Computed values

Compound & System & Theory & Remark & Result \\
\hline
AlGaN2(0001) covered by TiRu & - & r2SCAN with HSE06 band edges & this method failed its lab check & n-type Schottky barrier height 0.96 eV; p-type Schottky barrier height 3.23 eV \\
Mo3Ru/amorphous Al2O3 interface & - & r2SCAN & a learned potential made the glass & work function of the separated electrode 4.017 eV; unrelaxed work of separation 2.368 J/m^2 \\
tetragonal CuGaSe2(110)/tetragonal ZnGeAs2(110) interface & - & HSE06 & not checked against measurements & barrier height for holes going from the film to the substrate -0.37 eV; barrier height for electrons going from the substrate to the film -0.04 eV \\
monoclinic Lu2SiO5(11-1) with a tetragonal Nb5Si3(110) overlayer & - & r2SCAN+rVV10 & - & minimum interfacial distance 2.00 angstrom; interfacial dipole shift 1.88 eV \\
film of Ag(001) on ilmenite-type ZnTiO3(10−14) & - & r2SCAN+rVV10 & - & interface spacing 1.79 angstrom \\
C49 ZrSi2(010) with a rhombohedral Ti8C5(01-12) overlayer & - & r2SCAN+rVV10 & - & work of separation 3.33 J/m^2; minimum interfacial distance 1.96 angstrom; Φ(film) − Φ(substrate) -1.28 eV \\
amorphous Dy0.7Mg0.3O1.35/GaN heterojunction & - & r2SCAN & a learned potential made the glass & mass density of the insulator 7.067 g/cm^3; optical permittivity of the dielectric 3.614 \\
orthorhombic Ag2SeO4(011) with a tetragonal BiOI(001) overlayer & - & r2SCAN+rVV10 & - & work of separation 0.39 J/m^2; minimum interfacial distance 2.85 angstrom; interfacial dipole shift -0.98 eV \\
Si(110) covered by TaPt3 & - & r2SCAN with HSE06 band edges & this method failed its lab check & n-type Schottky barrier height 0.64 eV; p-type Schottky barrier height 0.48 eV \\
Hf(0001) on Si-ended CoSi(111) (FeSi structure) & - & r2SCAN+rVV10 & - & interface spacing 1.58 angstrom \\
film of Pt(001) on pseudobrookite-type Ta3N5(011) & - & r2SCAN+rVV10 & this method failed its lab check & work of separation 2.15 J/m^2; work of adhesion (capped at twice the metal surface energy) 2.15 J/m^2; θc 98 deg \\
R-3m Sb(0001) on I4/mmm Sr3Ti2O7(001) & - & r2SCAN+rVV10 with HSE06 band edges & this method failed a lab check: a barrier's change between two metals on one substrate & n-type Schottky barrier height 2.62 eV; p-type Schottky barrier height 0.83 eV \\
In_Si substitutional defect at the Si(001)/C49-TiSi2(010) interface & areal density 1.69 × 10¹⁴ cm⁻² & r2SCAN & a nearly equal site gives another shift; the contact is strongly strained; an idealized interface; this method failed its lab check & energy on the substitutional site in the interior of Si relative to the main interface site 1.11 eV; E(Si site, 6th atomic layer of Si) − E(main interface site) 1.08 eV; energy change on moving the impurity from the main interface site to a substitutional site in the third atomic layer of Si 0.68 eV; E_rel (substitutional, Si atomic layer 2, main interface site = 0) 0.18 eV; energy difference ΔE for Si-site substitution in the first Si atomic layer, measured from the main interface site 0.00 eV; E(X_Si, first atomic layer of C49-TiSi2) − E(X, main interface site) 0.02 eV \\
Pmc21 AlInN2(100) [wurtzite (11-20)] on I4/mmm Sr2TiO4(001) & - & r2SCAN+rVV10 with HSE06 band edges & - & barrier height for holes going from the film to the substrate 2.60 eV; barrier height for electrons going from the substrate to the film 1.58 eV \\
SnS2 monolayer on a VTe2 electrode & - & r2SCAN+rVV10 & - & unrelaxed work of separation W_sep 0.276 J/m^2; interface distance d 3.396 angstrom; work function Φ of the contact 4.825 eV; vacuum level shift on adding the 2D layer 0.375 eV \\
crystalline CdW/amorphous ZrO2 interface, with 7 interfacial O atoms per nm² & - & r2SCAN & a learned potential made the glass & work function of the separated electrode 5.125 eV; unrelaxed work of separation 2.289 J/m^2 \\